Computed values

[PET-OMAD-S (machine-learned potential)] monoclinic ordered ZnSi0.25Ge0.75O3 (space group No. 8), +3% biaxial strain in the (010) plane: atomic volume = 14 Å3/atom
[MACE-MPA-0 (machine-learned potential)] FeNi8Au2 (space group C2/m) (remark: without LO-TO splitting): maximum zone-center phonon frequency (no LO-TO splitting) = 236 cm⁻¹